According to r2SCAN, rutile-type ZrO$_{2}$ has a G-modulus of 99 GPa and a tensile modulus of 257 GPa. Experiment gives ZrO2 (monoclinic, P21/c) a shear modulus of 96.3 GPa (polycrystal, 298 K). Experiment gives ZrO2 (phase not stated) a Young's modulus of 190 GPa (298 K).
According to r2SCAN, Zn2TeO5 (P21) has a G-modulus of 55 GPa and a tensile modulus of 141 GPa.
At the r2SCAN+rVV10 level, Sc$_{3}$Se$_{3}$S (I4$_{1}$32) shows a G-modulus of 46 GPa and a tensile modulus of 112 GPa.
According to r2SCAN, hcp Pd has a G-modulus of 51 GPa and a tensile modulus of 141 GPa. As measured, Pd (Fm-3m) has a shear modulus of 43 GPa (polycrystal) and a Young's modulus of 112 GPa.
According to r2SCAN+rVV10, HfRhZn (Pnma) has a G-modulus of 27 GPa and a tensile modulus of 76 GPa.
According to PBEsol, Sc$_{4}$Zn (I4/mmm) has a G-modulus of 33 GPa and a tensile modulus of 84 GPa.
According to r2SCAN, EuIr$_{4}$In$_{2}$Ge$_{4}$ (I$\bar{4}$2m) has a G-modulus of 82 GPa and a tensile modulus of 208 GPa.
At the r2SCAN+U level, Ba$_{2}$NiTeO$_{6}$ (Fm$\bar{3}$m) shows a G-modulus of 77 GPa and a tensile modulus of 195 GPa.
At the r2SCAN level, Ti$_{3}$PtN (Cmcm) shows a G-modulus of 97 GPa and a tensile modulus of 251 GPa.
At the r2SCAN level, rhombohedral RbLaS2 (R-3m, rhombohedral) shows a G-modulus of 23 GPa and a tensile modulus of 59 GPa.
At the r2SCAN level, Ti$_{3}$Al$_{2}$ (R$\bar{3}$m) shows a G-modulus of 61 GPa and a tensile modulus of 155 GPa.
At the r2SCAN level, BaFe$_{2}$O$_{4}$ (P6$_{3}$) shows a G-modulus of 29 GPa and a tensile modulus of 77 GPa.
At the r2SCAN level, Pd2AsSe (P21/c) shows a G-modulus of 25 GPa and a tensile modulus of 68 GPa.
At the r2SCAN level, AcHg$_{2}$O (P4/nmm) shows a G-modulus of 14 GPa and a tensile modulus of 39 GPa.
According to r2SCAN, Sm2Sn2O7 (Fd-3m) has a G-modulus of 98 GPa and a tensile modulus of 250 GPa.
According to PBEsol, Sc$_{3}$MgAg$_{4}$ (P4/mmm) has a G-modulus of 32 GPa and a tensile modulus of 84 GPa.